r2SCAN predicts that TiWB2 (Amm2) has a volumetric mass density of 10.27 g/cm3, a formation energy with respect to competing phases of 11 meV atom⁻¹, an E_coh of 7.08 eV atom⁻¹ and a density of states at the Fermi level of 0.18 per eV per atom.
r2SCAN predicts that tetragonal PbNb₆TaZr₂ (P4/mmm) has a volumetric mass density of 9.59 g/cm3, a formation energy with respect to competing phases of 80 meV atom⁻¹, an E_coh of 6.07 eV atom⁻¹ and a density of states at the Fermi level of 1.11 per eV per atom.
r²SCAN+U gives rhombohedral Sc₇LaO₁₂ (R3) (ISPIN = 1) a volumetric mass density of 4.52 g/cm3.
r2SCAN predicts that CoPt2 (I4/mmm) has a volumetric mass density of 17.73 g/cm3, a formation energy with respect to competing phases of -10 meV atom⁻¹, an E_coh of 5.52 eV atom⁻¹ and a density of states at the Fermi level of 0.63 per eV per atom.
r2SCAN predicts that chalcopyrite NaPN₂ (I4̄2d) has a volumetric mass density of 3.17 g/cm3, a formation energy with respect to competing phases of -210 meV atom⁻¹ and an E_coh of 4.31 eV atom⁻¹.
r2SCAN predicts that rhombohedral YSm₅N₄ (R3̄m) has a volumetric mass density of 7.44 g/cm3, a formation energy with respect to competing phases of 54 meV atom⁻¹ and a density of states at the Fermi level of 0.21 per eV per atom.
r²SCAN+rVV10 gives MgAl2 (P4/nmm) a volumetric mass density of 2.43 g/cm3, a formation energy with respect to competing phases of 45 meV atom⁻¹, an E_coh of 3.07 eV atom⁻¹ and a density of states at the Fermi level of 0.39 per eV per atom.
r2SCAN gives Hf2CBi (R-3m) a volumetric mass density of 13.06 g/cm3, a formation energy with respect to competing phases of 74 meV atom⁻¹, an E_coh of 6.27 eV atom⁻¹ and a density of states at the Fermi level of 0.49 per eV per atom.
r2SCAN predicts that monoclinic Ge₉O₃N₁₀ (P2₁/m) has a volumetric mass density of 4.55 g/cm3, a formation energy with respect to competing phases of 31 meV atom⁻¹ and an E_coh of 4.62 eV atom⁻¹.
r²SCAN+rVV10 gives tetragonal InCsO₂ (I4̄2d) a volumetric mass density of 5.66 g/cm3, a formation energy with respect to competing phases of 14 meV atom⁻¹ and an E_coh of 4.01 eV atom⁻¹.
r2SCAN gives cubic Bi₄Rb₃O₁₂ (Im3̄m) a volumetric mass density of 7.08 g/cm3, a formation energy with respect to competing phases of 217 meV atom⁻¹, an E_coh of 3.35 eV atom⁻¹ and a density of states at the Fermi level of 0.41 per eV per atom.
r2SCAN gives MnAlB4 (P6/mmm) a volumetric mass density of 4.14 g/cm3, a formation energy with respect to competing phases of 18 meV atom⁻¹, an E_coh of 5.44 eV atom⁻¹ and a density of states at the Fermi level of 0.19 per eV per atom.
PBEsol predicts that rhombohedral Hf₂B₂N (R3̄m) has a volumetric mass density of 12.48 g/cm3, a formation energy with respect to competing phases of 49 meV atom⁻¹ and a density of states at the Fermi level of 0.20 per eV per atom.
r2SCAN predicts that monoclinic Zr₃HfMg₂N₆ (C2/m) has a volumetric mass density of 7.02 g/cm3, a formation energy with respect to competing phases of 45 meV atom⁻¹, an E_coh of 6.36 eV atom⁻¹ and a density of states at the Fermi level of 0.22 per eV per atom.
r2SCAN predicts that trigonal BiCo₂Ta₂KSb₂ (P3m1) has a volumetric mass density of 8.81 g/cm3, a formation energy with respect to competing phases of 161 meV atom⁻¹ and an E_coh of 4.38 eV atom⁻¹.
r²SCAN+rVV10 gives monoclinic SnPb₂GeTe₄ (Cm) a volumetric mass density of 7.25 g/cm3, a formation energy with respect to competing phases of 25 meV atom⁻¹ and an E_coh of 3.28 eV atom⁻¹.
r²SCAN+U predicts that Mg2CrTa2O8 (P-1) has a volumetric mass density of 6.62 g/cm3 and a formation energy with respect to competing phases of 63 meV atom⁻¹.
r2SCAN gives SmNi2B2C (I4/mmm) a volumetric mass density of 7.55 g/cm3, a formation energy with respect to competing phases of -37 meV atom⁻¹ and a density of states at the Fermi level of 0.42 per eV per atom.
r2SCAN gives tetragonal InAg₂BSe₄ (I4̄) a volumetric mass density of 5.81 g/cm3, a formation energy with respect to competing phases of 32 meV atom⁻¹ and an E_coh of 3.38 eV atom⁻¹.
r2SCAN predicts that rhombohedral ordered Sn₀.₅Ge₀.₅Te (R3m) has a volumetric mass density of 6.08 g/cm3, a formation energy with respect to competing phases of 35 meV atom⁻¹ and an E_coh of 3.05 eV atom⁻¹.
r2SCAN gives cubic Ti₂Tl₂O₇ (Fd3̄m) a volumetric mass density of 7.87 g/cm3, a formation energy with respect to competing phases of 85 meV atom⁻¹, an E_coh of 5.13 eV atom⁻¹ and a density of states at the Fermi level of 0.03 per eV per atom.
r2SCAN gives tetragonal Tc₅W₂Ge₂ (I4mm) a volumetric mass density of 12.72 g/cm3, a formation energy with respect to competing phases of 60 meV atom⁻¹, an E_coh of 6.14 eV atom⁻¹ and a density of states at the Fermi level of 0.72 per eV per atom.
r²SCAN+rVV10 gives Mg(XeF2)2(BF4)2 (Fdd2) a volumetric mass density of 3.32 g/cm3, a formation energy with respect to competing phases of 18 meV atom⁻¹ and an E_coh of 3.85 eV atom⁻¹.
r2SCAN predicts that cubic Ti₃ScN₄ (Pm3̄m) has a volumetric mass density of 5.14 g/cm3, a formation energy with respect to competing phases of 35 meV atom⁻¹, an E_coh of 6.62 eV atom⁻¹ and a density of states at the Fermi level of 0.38 per eV per atom.
r2SCAN gives Sr4Dy2NiGa2O11 (C2/m) a volumetric mass density of 6.66 g/cm3 and a formation energy with respect to competing phases of 39 meV atom⁻¹.
r²SCAN+rVV10 predicts that rhombohedral SnCu₄ (R3̄m) has a volumetric mass density of 9.31 g/cm3, an E_coh of 3.95 eV atom⁻¹ and a density of states at the Fermi level of 0.234 per eV per atom.
r2SCAN gives ZnPt3O4 (P-43n) a volumetric mass density of 12.59 g/cm3, a formation energy with respect to competing phases of 156 meV atom⁻¹ and a density of states at the Fermi level of 0.32 per eV per atom.
r2SCAN gives Zr2Fe (I4/mcm) a volumetric mass density of 6.94 g/cm3, a formation energy with respect to competing phases of 112 meV atom⁻¹, an E_coh of 5.34 eV atom⁻¹ and a density of states at the Fermi level of 1.25 per eV per atom.
r2SCAN gives Ba13La2Ti16O48 (R3m) a volumetric mass density of 5.86 g/cm3, a formation energy with respect to competing phases of 16 meV atom⁻¹ and an E_coh of 6.53 eV atom⁻¹.
r²SCAN+rVV10 gives orthorhombic CdHgAs₂P₂ (C222) a volumetric mass density of 6.26 g/cm3, a formation energy with respect to competing phases of 36 meV atom⁻¹ and an E_coh of 2.60 eV atom⁻¹.
r2SCAN gives cubic Co₂MnNb (Fm3̄m) a volumetric mass density of 8.32 g/cm3, a formation energy with respect to competing phases of -70 meV atom⁻¹, an E_coh of 5.01 eV atom⁻¹ and a density of states at the Fermi level of 0.48 per eV per atom.
r²SCAN+rVV10 gives tetragonal TlAg₇Se (I4/mmm) a volumetric mass density of 9.86 g/cm3, a formation energy with respect to competing phases of 16 meV atom⁻¹, an E_coh of 3.11 eV atom⁻¹ and a density of states at the Fermi level of 0.19 per eV per atom.